First-principles data

r²SCAN+rVV10 gives NiAs-type zirconium monotelluride a density of 7.62 g/cm³, a cohesive energy of 5.24 eV/atom and a states at Fermi level of 0.356 per eV per atom.